DFT results

wurtzite GaN in P63mc, F on N's site next to In on Ga's site, in its lowest form at each charge by DD-r2SCAN (remark: not checked against measurements) → lowest principal value of the elastic dipole (positive if it expands the crystal) (charge 0) 7.2 eV, middle principal value of the elastic dipole (positive if it expands the crystal) (charge 0) 16.3 eV, highest principal value of the elastic dipole (positive if it expands the crystal) (charge 0) 19.0 eV
amorphous InGaZnO4 with a surface OH density of 6.9 nm⁻², band of the rock of SiH2 bonded to two O (mixed with the skeletal bend at SiH2 bonded to two O; one mode per cell) at the reacting site after the step O-H* + O-SiH3* → (O)2SiH2* + H2 (earlier: SiH3(NiPr2) binds at O-H and loses NiPr2 as HNiPr2), 1.2 nm² cell by DFT (PBEsol) (remark: not checked against measurements; one small patch, and a learned potential made the glass; the product may have lower forms; rough, from few k-points) → infrared intensity (per cell, summed over both in-plane directions) 140 km/mol
Al(CH3)2Cl on Al/Co-terminated CoAl(110) with 6.6 preadsorbed CH3 per nm², 0.91 nm² cell by RPBE//rev-vdW-DF2 (remark: the same calculation in rev-vdW-DF2 missed its lab check on clean surfaces; the layer rearranges into a higher form than its reference, and a lower one may exist; an adsorbed state may be short-lived; it may split as it lands) → change in adsorption energy from the clean surface (positive if weaker) 1.74 eV
free-standing (211) slab of antipolar orthorhombic (Pbca) ZrO2 with 5 cation layers, indexed on a 10.1 × 5.3 × 5.1 Å cell, with 4 × (O replaced by 2 F) on each face per 91 Å² cell by one-shot HSE06 on r2SCAN+rVV10 orbitals and geometries (remark: this method missed its lab check; the k-mesh can miss a band edge) → ionisation energy (from the bulk band edge, mean of both faces) 9.03 eV
indium zinc oxide (amorphous, 1 In per 2 Zn), Zn atom (with a share of the trapped electrons; neighbours O at 1.92 and 1.98 Å; nearest metal Zn at 2.40 Å; 2.07 Å from the defect) at an O vacancy holding one H (charge -1; as H on metal; the missing O was bonded to 1 In and 3 Zn; nearest metals Zn at 1.9 Å, Zn at 2.1 Å, In at 2.3 Å, Zn at 2.4 Å and Zn at 2.8 Å) by r2SCAN ΔSCF (remark: not checked against measurements; a learned potential made the glass; it may ionize in a larger cell; metals trap two of the electrons, and in HSE06 such forms are almost never as stable as charge +1; without the cell's charged background, about 0.2 eV higher per unit of positive charge) → core-level Zn 2p binding-energy shift (relative to its element's mean in the defect-free film) -0.05 eV
NH2-, OH- and NH-terminated amorphous Si2N2O (1.7, 3.4 and 3.4 per nm², respectively), C atom (bonded to 3 H and Al; one of 3 alike) of intact adsorbed AlMe3, coverage 0.85 per nm² by r2SCAN ΔSCF on r2SCAN+rVV10 geometries (remark: not checked against measurements; one small patch, and a learned potential made the glass; the surface is metastable, as it has a lower form) → core-level C 1s binding-energy shift (relative to C bonded to 3 H and Al in gaseous AlMe3) -1.58 eV, initial-state part of the C 1s shift (relative to C bonded to 3 H and Al in gaseous AlMe3) -0.59 eV, final-state (screening) part of the C 1s shift (relative to C bonded to 3 H and Al in gaseous AlMe3) -0.99 eV
ordered Mg0.5Zn0.5O in Pmc2_1, Ag replacing Mg (AgMg), an ordered alloy by DD-RSH-CAM (remark: a charge may not be stable; a further charge may be stable; this method missed its lab check) → highest stable charge 2 e, lowest stable charge -1 e
SiH3SiH2 on Si-terminated TaSi2(10-12) with a preadsorbed N(CH3)2 density of 3.9 × 10¹⁴ cm⁻², 1.53 nm² cell by optB88-vdW//rev-vdW-DF2 (remark: the same calculation in rev-vdW-DF2 missed its lab check on clean surfaces; the surface itself rearranges; an adsorbed state may be short-lived) → formation energy (against SiH4(g) and H2(g)) -0.76 eV, change in adsorption energy from the clean surface (positive if weaker) 0.24 eV
AlIr in Pm-3m, Sc replacing Ir (ScIr) by optB86b-vdW on r2SCAN geometries (remark: not checked against measurements; may not be converged with the cell's size) → solution energy (against bulk Sc and bulk Ir) 1.57 eV
bare TiC(100) surface, ordered monolayer of the phosphonic acid C8H19O3P (R-PO(OH)2 → RPO3H* + ½ H2, R = octyl), 4.29 molecules per nm², 2 per cell by rev-vdW-DF2 (remark: not checked against measurements) → reaction energy per molecule (from the uncoated surface and the gas, negative if favourable) -2.34 eV, reaction energy per area (from the uncoated surface and the gas, negative if favourable) -10.0 eV/nm², work function of the uncoated surface 4.71 eV
bulk solid MnCl2 in R-3m, etch reaction MnCl2(s) + CH3OH(g) → MnCl(OCH3)(g) + HCl(g) by r2SCAN+rVV10 → overall reaction energy per atom removed 3.13 eV
Sn on Ga's site near the interface of amorphous HfO2 on amorphous InGaZnO4, 1.1 Å into the amorphous InGaZnO4 from interface 1 by HISS (remark: one site in one model; shallow levels aren't counted; a lower state of another sort isn't counted) → stable charge across the gap of amorphous InGaZnO4 1 e
zircon-type O4SiZr, Zr vacancy (VZr), charge -1, spin 1/2, about C1 symmetry, nucleus: Zr with 8 O at 1.98 to 2.38 Å, 2.38 Å from the atom with the most spin by PBEsol on HSE06 geometries (remark: this charge is never the stable one; the state is in doubt) → quadrupole coupling eQVzz/h of ⁹¹Zr -43.2 MHz, net spin on the atom (in its Voronoi cell) -0.009 electrons
amorphous Ga2O3, O atom (bonded to 3 Ga; 3.99 Å from the defect) at interstitial H (charge -1; as H on metal; nearest metals Ga at 1.5 Å, Ga at 2.5 Å, Ga at 2.8 Å, Ga at 3.2 Å and Ga at 3.4 Å) by HSE06 on r2SCAN geometries (remark: such values missed their lab check; a learned potential made the glass; usually not the lowest form at this charge) → quadrupole coupling C_Q of ¹⁷O 6.04 MHz
Mo_2 cluster on the clean InP(110) surface, lowest form found, including any reaction with the surface by rev-vdW-DF2 (remark: the same calculation in r2SCAN+rVV10 missed its lab check; an atom lies within the surface; the lowest form lies wholly beneath the top layer; it reacts with the surface, and a lower structure may well be missing) → binding energy per atom against isolated adatoms (positive if bound) 0.44 eV, energy per atom relative to the bulk metal 1.44 eV
clean Au(111) surface, surface Au atom (bonded to H and 9 Au; 0.1 Å above the adsorbate-free surface's top heavy atom; one of 3 alike) beside the adsorbed product of the step SiH4 → SiH3* + H*, coverage 0.86 per nm² by r2SCAN on r2SCAN+rVV10 geometries (remark: the real surface's full reconstruction is left out; the product may have lower forms) → Bader charge of Au (ground state) 0.01 e, Bader charge of Au (with the core hole, counting its charge) 0.32 e
Ru in P63/mmc, ordered alloy with Mo on 1 of 16 Ru sites, neutral Ru15Mo cell of symmetry P-6m2, in tension along [0001], other stresses relaxed by r2SCAN meta-GGA → volume change (at 11% tensile strain) 6.9 %, volume change (at 11.4% tensile strain) 7.0 %, volume change (at 11.8% tensile strain) 7.2 %, volume change (at 12.5% tensile strain) 7.5 %
the aqueous cleavage of the Si-C bond of Si(OH)F2-CH3 (a cluster model of a low-k organosilicate) by two HF, 3 further explicit waters, etchant at 1 mol/L, its parts already together, associative path by ωB97M-V/C-PCM//B3LYP-D4 (remark: this method missed its lab check; the change with temperature is unreliable; B3LYP-D4 and ωB97M-V disagree, so the saddle may be misplaced) → log10 of the Eyring rate per bond in s⁻¹ (80 °C, 1 mol/L of preassociated etchant) -12.0
hydrogen interstitial (H_i) in a-In-Hf-Zn-O with In:Hf:Zn = 3:1:2 by HSE06 hybrid DFT (remark: a learned potential made the glass; not checked against measurements; leaves out levels buried in the valence band; some of its traps are shallow in r2SCAN, and may ionise in a larger cell) → standard deviation over sites of the filled Kohn-Sham defect level (charge -1, as a hydroxyl beside two trapped electrons) 0.38 eV
clean Mo(110) surface, band of the umbrella of CH3 bonded to Mo and Si (mixed with the antisymmetric deformation of CH3 bonded to Mo and Si; 3 modes per cell) at the reacting site after the step SiMe3(NMe2) → SiMe3* + NMe2*, 1.1 nm² cell by r2SCAN+rVV10 (remark: not checked against measurements; the product may have lower forms) → infrared intensity (per cell, field normal to the surface) 1.9 km/mol
ZB GaN containing 8.33% strontium and 8.33% germanium (cation basis), stress-free, one quasi-random Ga40Sr4Ge4N48 cell by DFT-LDA (remark: not checked against measurements) → energy relative to the wurtzite phase 1.4 meV per formula unit
bare AlN(10-10) surface, ordered monolayer of the phosphonic acid C12H24F3O3P (R-PO(OH)2 → RPO3H* + H*, R = 12,12,12-trifluorododecyl, H* on a surface anion), 3.24 molecules per nm², 1 per cell by BEEF-vdW on rev-vdW-DF2 geometries (remark: this kind of calculation missed its lab check; such changes were mostly too negative; protons moved, so the layer isn't quite the equation's product) → change in work function on coating (the step in the vacuum level, with no band bending) 1.71 eV
bare W(110), ordered monolayer of the carboxylic acid C7HF5O2 (R-COOH → RCOO* + ½ H2, R = pentafluorophenyl), 2.83 molecules per nm², 1 per cell by r2SCAN+rVV10 on rev-vdW-DF2 geometries (remark: not checked against measurements; a carboxylate has bent over, and binds through its carbon too) → reaction energy per molecule (from the uncoated surface and the gas, negative if favourable) -2.75 eV
amorphous SnO2 network, reaction Sn-O + HCl → Sn-Cl + H-O of one molecule with one Sn-O bond, lowest found in a search over such bonds by r2SCAN+rVV10 (remark: this method missed its lab check on reaction energies; a learned potential made the glass; the search is unsure in glasses with a metal; the attacked bond doesn't fully break) → reaction energy (from the free gas and the empty glass, negative if favourable) -0.51 eV